DFT results

harmonic transition-state theory on rev-vdW-DF2 run on elementary step C2H4* + O* → CH2CH* + OH* on Mo(321) (remark: this method missed its lab check on barriers) finished: log₁₀(k1/s⁻¹), forward step, per site with θ = 1 for each adsorbed reactant, T = 200 °C = 0.6, log₁₀(k1/s⁻¹), forward step, per site with θ = 1 for each adsorbed reactant, T = 300 °C = 2.8, log₁₀(k1/s⁻¹), forward step, per site with θ = 1 for each adsorbed reactant, T = 400 °C = 4.3, log10 of the reverse reaction rate per site in s⁻¹ at unit coverages and 300 °C = 4.8